crystal & space group & functional & result \\
\hline
Sn$_3$As$_4$ & C2/m & r2SCAN+rVV10 & ⟨q$_{Bader}$⟩(Sn) 0.74 e; ⟨q$_{Bader}$⟩(As) -0.55 e \\
spinel manganese thiochromite & Fd$\bar{3}$m & r2SCAN & ⟨q$_{Bader}$⟩(Mn) 1.25 e; ⟨q$_{Bader}$⟩(Cr) 1.42 e; ⟨q$_{Bader}$⟩(S) -1.02 e \\
InZnPtPd & F$\bar{4}$3m & r2SCAN & ⟨q$_{Bader}$⟩(Pd) -0.43 e; ⟨q$_{Bader}$⟩(Pt) -0.98 e; ⟨q$_{Bader}$⟩(Zn) 0.56 e; ⟨q$_{Bader}$⟩(In) 0.85 e \\
InPd$_4$Y & F$\bar{4}$3m & r2SCAN & ⟨q$_{Bader}$⟩(Y) 1.76 e; ⟨q$_{Bader}$⟩(Pd) -0.53 e; ⟨q$_{Bader}$⟩(In) 0.37 e \\
AlY$_4$Te$_3$ & Cmmm & r2SCAN+rVV10 & ⟨q$_{Bader}$⟩(Y) 1.60 e; ⟨q$_{Bader}$⟩(Al) -1.94 e; ⟨q$_{Bader}$⟩(Te) -1.49 e \\
CrMn$_3$O$_6$ & P1 & r2SCAN+U & ⟨q$_{Bader}$⟩(Mn) 1.79 e; ⟨q$_{Bader}$⟩(Cr) 1.89 e; ⟨q$_{Bader}$⟩(O) -1.21 e \\
NiPd2Pt2 & I4/mmm & r2SCAN & ⟨q$_{Bader}$⟩(Ni) 0.51 e; ⟨q$_{Bader}$⟩(Pd) 0.04 e; ⟨q$_{Bader}$⟩(Pt) -0.29 e \\
Al$_4$In$_2$Y$_3$ & C2/m & r2SCAN & ⟨q$_{Bader}$⟩(Y) 1.44 e; ⟨q$_{Bader}$⟩(In) -1.59 e; ⟨q$_{Bader}$⟩(Al) -0.28 e \\
Co$_3$La$_6$Te & P2$_1$/m & r2SCAN & ⟨q$_{Bader}$⟩(La) 1.02 e; ⟨q$_{Bader}$⟩(Co) -1.59 e; ⟨q$_{Bader}$⟩(Te) -1.36 e \\
InZnRh & P$\bar{6}$2m & r2SCAN & ⟨q$_{Bader}$⟩(Rh) -0.90 e; ⟨q$_{Bader}$⟩(Zn) 0.30 e; ⟨q$_{Bader}$⟩(In) 0.60 e \\
ZnGaAl & Amm2 & r2SCAN & ⟨q$_{Bader}$⟩(Zn) -0.30 e; ⟨q$_{Bader}$⟩(Ga) -0.37 e; ⟨q$_{Bader}$⟩(Al) 0.67 e \\
Gd$_2$O$_6$Se & I$\bar{4}$2m & r2SCAN & ⟨q$_{Bader}$⟩(Gd) 2.20 e; ⟨q$_{Bader}$⟩(Se) 3.06 e; ⟨q$_{Bader}$⟩(O) -1.25 e \\
MgO (magnesia) & Fm$\bar{3}$m & r2SCAN & ⟨q$_{Bader}$⟩(Mg) 1.74 e; ⟨q$_{Bader}$⟩(O) -1.74 e \\
SnNi$_2$Te$_3$ & P$\bar{3}$m1 & r2SCAN+rVV10 & ⟨q$_{Bader}$⟩(Ni) -0.08 e; ⟨q$_{Bader}$⟩(Sn) 0.52 e; ⟨q$_{Bader}$⟩(Te) -0.12 e \\
RuTa$_2$B$_2$ & P4/mbm & r2SCAN & ⟨q$_{Bader}$⟩(Ta) 1.48 e; ⟨q$_{Bader}$⟩(Ru) -0.72 e; ⟨q$_{Bader}$⟩(B) -1.13 e \\
TaTe$_2$ (tantalum ditelluride) & P6$_3$/mmc & r2SCAN+rVV10 & ⟨q$_{Bader}$⟩(Ta) 1.30 e; ⟨q$_{Bader}$⟩(Te) -0.65 e \\